Calculations on tetragonal AuHF$_2$ [P4/mmm] with PBE yield a formation energy of -0.54 eV per atom.
Calculations on tetragonal WSnS$_4$ [I-4] with MACE-MPA-0 (machine-learned potential) yield a formation energy of -0.34 eV per atom.
Calculations on orthorhombic LuSc$_2$N$_3$ [Immm] with MACE-MPA-0 (machine-learned potential) yield a formation energy of -1.94 eV per atom.
Calculations on rhombohedral MgHgS$_2$ [R3m] with SevenNet-l3i5 (machine-learned potential) yield a formation energy of -0.75 eV per atom.